Computed values

| compound | space group | system | method | remark | result |
|---|---|---|---|---|---|
| monoclinic HfO2 | P21/c | Nb on Hf's site next to Y on Hf's site, charge -1, spin 1/2, about C1 symmetry, nucleus: Nb with 7 O at 2.00 to 2.26 Å, part of the defect and with the most spin | DD-PBE0 on HSE06 geometries | not checked against measurements | ⁹³Nb quadrupolar coupling constant (C_Q) -115 MHz |
| beta-Si3N4 | P63/m | Nb on Si's site, charge -1, spin 1, about Cs symmetry, nucleus: Nb with 5 N at 1.96 to 2.60 Å, part of the defect and with the most spin | HSE | not checked against measurements | ⁹³Nb quadrupolar coupling constant (C_Q) 39.7 MHz; asymmetry parameter of the electric-field-gradient (EFG) tensor 0.80 |